FeSi-type manganese monosilicide by DFT-r2SCAN -> largest atomic moment 2.19 μB, magnetisation 1.00 T, size of the spin polarisation at Fermi level 67 %, lead of parallel spins over the best other order 59 meV per magnetic atom; vs experiment: ordered moment = 0.4 μB (B20, for Mn, approximate, helical ordered state), saturation magnetisation = 0.205 T (B20, bulk)
tetragonal nickel zinc gallium arsenide (Ni$_5$Zn$_3$GaAs) (#99) by r²SCAN+rVV10 (remark: the magnetic order is undecided) -> largest atomic moment 0.17 μB, magnetisation 0.03 T, size of the spin polarisation at Fermi level 8 %, lead of parallel spins over the best other order 0.0 meV per magnetic atom
hexagonal titanium tantalum sulfide (TiTa$_3$S$_6$) (#182) by r²SCAN+rVV10 -> largest atomic moment 0.89 μB, size of the spin polarisation at Fermi level 94 %, lead of parallel spins over the best other order 6 meV per magnetic atom
tetragonal Fe-Pt compound Fe$_2$Pt (#139) by DFT-r2SCAN -> largest atomic moment 3.06 μB, magnetisation 1.89 T, size of the spin polarisation at Fermi level 73 %, lead of parallel spins over the best other order 14 meV per magnetic atom
MoHg8P15 (Cm) by r²SCAN+rVV10 -> largest atomic moment 1.23 μB, magnetisation 0.00 T, size of the spin polarisation at Fermi level 0.00 %
monoclinic Co-Zn compound Co$_7$Zn$_2$ (#12) by DFT-r2SCAN -> largest atomic moment 1.91 μB, magnetisation 1.42 T, size of the spin polarisation at Fermi level 67 %, lead of parallel spins over the best other order 49 meV per magnetic atom
orthorhombic Ni-Ru-Pt compound Ni$_6$RuPt$_5$ (#47) by DFT-r2SCAN -> largest atomic moment 1.62 μB, magnetisation 0.64 T, size of the spin polarisation at Fermi level 45 %, lead of parallel spins over the best other order 30 meV per magnetic atom
cubic copper indium oxide (Cu$_6$InO$_8$) (#225) by DFT-r2SCAN -> largest atomic moment 0.54 μB, magnetisation 0.05 T, size of the spin polarisation at Fermi level 5 %, lead of parallel spins over the best other order -44 meV per magnetic atom
monoclinic Hf$_7$Ge$_{16}$OsO$_{48}$ (#3) by DFT-r2SCAN (remark: the magnetic order is undecided) -> largest atomic moment 0.98 μB, magnetisation 0.02 T
La3FeO6 (Cmc21) by DFT-HSE06 (remark: the magnetic order is undecided) -> largest atomic moment 3.76 μB, magnetisation 0.37 T, lead of parallel spins over the best other order 0.0 meV per magnetic atom
cubic thallium iridate (#227) by DFT-r2SCAN -> largest atomic moment 0.45 μB, magnetisation 0.17 T, size of the spin polarisation at Fermi level 97 %, lead of parallel spins over the best other order 7 meV per magnetic atom
tetragonal manganese beryllium phosphide (MnBe$_2$P$_2$) (#115) by DFT-r2SCAN -> largest atomic moment 3.98 μB, magnetisation 0.00 T, lead of parallel spins over the best other order -194 meV per magnetic atom
tetragonal barium lanthanum iron oxide (Ba$_2$LaFe$_3$O$_8$) (#123) by DFT-r2SCAN -> largest atomic moment 3.73 μB, magnetisation 0.00 T, lead of parallel spins over the best other order -302 meV per magnetic atom
orthorhombic Fe-Cu-Al compound Fe$_{15}$Cu$_5$Al$_9$ (#65) by DFT-r2SCAN -> largest atomic moment 2.84 μB, magnetisation 0.91 T, size of the spin polarisation at Fermi level 20 %
trigonal vanadium nitride (V$_7$N$_9$) (#162) by DFT-r2SCAN -> largest atomic moment 0.52 μB, magnetisation 0.00 T, size of the spin polarisation at Fermi level 0.00 %, lead of parallel spins over the best other order -42 meV per magnetic atom
L21 Rh$_2$MnGe by DFT-r2SCAN -> largest atomic moment 3.87 μB, magnetisation 1.06 T, size of the spin polarisation at Fermi level 83 %, lead of parallel spins over the best other order 144 meV per magnetic atom; vs experiment: saturation moment per atom = 1.07 μB (L21, spontaneous magnetisation at 4.2 or 5 K)
KFe5Si2O12 (C2) by r²SCAN+U -> largest atomic moment 3.96 μB, magnetisation 0.00 T, lead of parallel spins over the best other order -75.6 meV per magnetic atom
monoclinic tantalum vanadium sulfide (Ta$_3$V$_{10}$S$_{24}$) (#8) by DFT-r2SCAN (remark: the magnetic order is undecided) -> largest atomic moment 1.74 μB, magnetisation 0.05 T
NaMg2Sc2Zr2N3 (P-3m1) by DFT-r2SCAN (remark: the magnetic order is undecided) -> largest atomic moment 0.09 μB, magnetisation 0.04 T, size of the spin polarisation at Fermi level 12 %
tetragonal bismuth chromium vanadium oxide (Bi$_2$CrVO$_8$) (#82) by r²SCAN+U -> largest atomic moment 0.82 μB, magnetisation 0.08 T, size of the spin polarisation at Fermi level 100 %, lead of parallel spins over the best other order 7 meV per magnetic atom
trigonal sodium tantalum nitride (Na$_3$Ta$_8$N$_{12}$) (#162) by DFT-r2SCAN (remark: the magnetic order is undecided) -> largest atomic moment 0.04 μB, magnetisation 0.04 T, size of the spin polarisation at Fermi level 13 %
Cs2Ni33Ge15 (P-3m1) by r²SCAN+rVV10 (remark: the magnetic order is undecided) -> largest atomic moment 0.07 μB, magnetisation 0.02 T, size of the spin polarisation at Fermi level 31 %, lead of parallel spins over the best other order 1 meV per magnetic atom
LaGdUO6 (P-3m1) by DFT-r2SCAN -> largest atomic moment 6.87 μB, magnetisation 0.00 T, lead of parallel spins over the best other order -1 meV per magnetic atom
rhombohedral copper oxide (Cu$_9$O$_4$) (#166) by DFT-r2SCAN (remark: the magnetic order is undecided) -> largest atomic moment 0.17 μB, magnetisation 0.07 T, size of the spin polarisation at Fermi level 88 %, lead of parallel spins over the best other order 2 meV per magnetic atom